Simulation summary

Crystal  Case  Theory  Remark  Result
Si(100)-(2×1) with two H atoms per dimer, one at each end  C atom (in C3H7Cl2Si; bonded to 2 H and 2 C) of the adsorbed product of the step Si-H* + Si(nPr)Cl3 → Si-Si(nPr)Cl2* + HCl, coverage 0.85 per nm²  PBEsol ΔSCF on r2SCAN+rVV10 geometries  not checked against measurements; the product may have lower forms  core-level C 1s binding-energy shift (relative to C bonded to 2 H and 2 C in gaseous Si(nPr)Cl3) -1.56 eV
Ru(0001), with a quarter layer of O in hcp hollows (2×2)  C atom (bonded to H, C and N; C-C 1.36 Å, C-N 1.38 Å) of intact adsorbed imidazole, coverage 0.99 per nm²  PBEsol ΔSCF on r2SCAN+rVV10 geometries  not checked against measurements  core-level C 1s binding-energy shift (relative to C bonded to H, C and N in gaseous imidazole, 1.37 and 1.37 Å from its heavy neighbours, after adding the adsorbate-free surface's work function) -0.35 eV
hydroxylated α-Al2O3(0001), with 15.3 bridging OH per nm²  C atom (in C6H6N; bonded to H and 2 C; one of 5 alike) of the adsorbed product of the step OH* + aniline → NHPh* + H2O, coverage 0.73 per nm²  HSE06 ΔSCF on r2SCAN+rVV10 geometries  not checked against measurements; the product may have lower forms  core-level C 1s binding-energy shift (relative to C bonded to H and 2 C in gaseous aniline, 1.39 and 1.40 Å from its heavy neighbours) -1.49 eV
SiO2 (amorphous, 4.1 surface OH per nm²)  C atom (bonded to 3 H and N; one of 4 alike) of intact adsorbed Hf(NEtMe)4, coverage 0.69 per nm²  PBEsol ΔSCF on r2SCAN+rVV10 geometries  not checked against measurements; one small patch, and a learned potential made the glass; the surface is metastable, as it has a lower form; at best metastable, as a reacted form is lower  change in C 1s binding energy from its value for C bonded to 3 H and one N in tetrakis(ethylmethylamido)hafnium(IV) vapour 0.07 eV
ZrO2(-111) (monoclinic, clean surface)  C atom (bonded to 3 H and C; one of 2 alike) of intact adsorbed acetylacetone (enol), coverage 0.75 per nm²  PBEsol ΔSCF on r2SCAN+rVV10 geometries  not checked against measurements; at best metastable, as a reacted form is lower  shift in carbon 1s binding energy from that of carbon bonded to 3 H and one C and lying 1.50 Å from its heavy neighbour in gaseous acetylacetone (Hacac) -1.05 eV
bare monoclinic HfO2(-111)  C atom (bonded to O and Mo, and to O of the surface) of intact adsorbed Mo(CO)6, coverage 0.76 per nm²  HSE06 ΔSCF on r2SCAN+rVV10 geometries  not checked against measurements; less sure, as electrons probably drifted into a level that the hole pulls down  core-level C 1s binding-energy shift (relative to C bonded to O and Mo in gaseous hexacarbonylmolybdenum) -1.39 eV
bare Ir(111)  C atom (in C4H10NSi; bonded to 2 H, N and C; one of 2 alike) of reacted SiH3(NEt2) (split into C4H10NSi (on Ir) and 3 × H (on Ir)), coverage 0.98 per nm²  r2SCAN ΔSCF on r2SCAN+rVV10 geometries  not checked against measurements; other products may be lower; the hole is probably overscreened in this small cell; a charge-transfer final state, so the main line may lie higher  core-level C 1s binding-energy shift (relative to C bonded to 2 H, N and C in gaseous SiH3(NEt2), after adding the adsorbate-free surface's work function) -0.22 eV; final-state (screening) part of the C 1s shift (relative to C bonded to 2 H, N and C in gaseous SiH3(NEt2), after adding the adsorbate-free surface's work function) -1.58 eV
clean (100) surface of TiN  C atom (bonded to 2 O, and to N of the surface) of intact adsorbed CO2, coverage 0.86 per nm²  PBEsol ΔSCF on r2SCAN+rVV10 geometries  not checked against measurements  XPS chemical shift of C 1s vs. C bonded to 2 O in CO2(g) (adsorbate-free surface work function added) -6.47 eV